First-principles data

| compound | space group | system | theory | remark | result |
|---|---|---|---|---|---|
| Th2Ag | I4/mcm | (101) surface, 4.5 Å film | r2SCAN meta-GGA | - | work function 3.23 eV |
| Fe2S3 | R-3c | (0001) surface, 9.1 Å film | r²SCAN+rVV10 | doubtful: it includes the strain energy of another functional's geometry | surface energy per unit area 1.57 J/m² |
| Mo2 S6 W1 | Cm, No. 8 | freestanding sheet, 1 layer | GGA-PBEsol | - | CBM depth below vacuum 4.13 eV |
| O2 Pb1 Sn1 | P4/nmm, No. 129 | freestanding sheet, 1 layer | PBE0@PBE | - | calculated minimum vertical band gap 4.240 eV |
| Ca4 I2 P1 Sb1 | C2/m, No. 12 | - | GGA-PBE | - | calculated energy gap 1.03 eV |
| ordered In$_{0.5}$Ga$_{0.5}$Bi | P$\bar{4}$m2, No. 115 | - | PBE+D4 | doubtful: the k-mesh, or the interpolation on it, may be too coarse | mean density of states in a window of roughly ±0.2 eV centred on E$_{F}$ 0.274 states/eV per atom |
| Cr1 N2 Nb2 W1 | P4mm, No. 99 | - | PET-OMat-S (machine-learned potential) | - | min. optical phonon freq. at Γ (imag. as negative) 118.6 cm⁻¹ |
| chalcopyrite cadmium tin phosphide | I$\bar{4}$2d, No. 122 | (110) slab, 6.3 Å film | optB88-vdW | - | surface energy per unit area 0.76 J/m² |
| Y2Sc2InN5 | R3m | neutral Sc-on-Y antisite (site 1 of 2), 30-atom cell | r2SCAN meta-GGA | - | average outward movement of the atoms coordinating the defect site -0.067 Å; maximum host-atom displacement 0.077 Å |
| C | - | O substituting for C in a sheet, 1 in 32 | r2SCAN meta-GGA | - | CBM depth below vacuum 3.49 eV |
| Zr3TiN4 | Pm-3m | neutral Zr vacancy, 32-atom cell | GGA-PBE | - | mean density of states in a window of roughly ±0.4 eV centred on E$_{F}$ 0.385 states/eV per atom |
| Ge1 Si10 Sn1 | Pm, No. 6 | - | GW (G0W0 from PBE) | - | calculated energy gap 0.70 eV |